DFT results

An O atom (bonded to 4 Zn at 1.93 to 2.00 Å) in amorphous In-Zn oxide (In:Zn = 1:2) (defect-free, quenched sample 6) was studied in HSE06 on r2SCAN geometries (remark: such values missed their lab check; a learned potential made the glass), where its electric quadrupole coupling constant C_Q of the O-17 nucleus equals 2.57 MHz.

An O atom (bonded to 3 In and 1 Zn; 2.91 Å from the defect) at an O vacancy holding one H (charge -1; as H on metal; the missing O was bonded to 3 In; nearest metals In at 1.7 Å, In at 2.0 Å, In at 2.3 Å, In at 2.9 Å and Zn at 3.4 Å) in amorphous In-Zn-O with In:Zn = 5:1 was studied in DFT (r2SCAN) (remark: such values missed their lab check; a learned potential made the glass; the structure isn't a minimum in HSE06; it may ionize in a larger cell; metals trap two of the electrons, and in HSE06 such forms are almost never as stable as charge +1), where its electric quadrupole coupling constant C_Q of the O-17 nucleus equals 2.86 MHz and its asymmetry ηQ of the quadrupole coupling tensor equals 0.35.